First-principles data

Crystal; System; Theory; Remark; ν̃_harm of the band's lowest-wavenumber component [cm^-1]; Harmonic wavenumber of the highest mode in the band [cm^-1]
α-cristobalite SiO₂(101) surface with 4.9 single silanol groups per nm²; "band of the Si-O stretch of OH bonded to Si (mixed with the motion of the slab's own bonds; the lower in wavenumber of 2 such; 2 modes per cell) at the reacting site before the step O-HfCl3* + O → O-HfOCl2* + Cl (earlier: HfCl4 binds at O-H and loses Cl as HCl), in-plane cell area of 1.6 nm²"; r2SCAN+rVV10; such values missed their lab check in r2SCAN+rVV10; 913; 930